Cd<sub>2</sub>PbS<sub>4</sub>Sn (Pmmm, No. 47) by DFT-PBEsol => theoretical band-gap energy 0.00 eV
Zn2SbTi3O8 (R-3m), +1% biaxial strain in the (10-10) plane by HSE12+SOC => theoretical band-gap energy 0.00 eV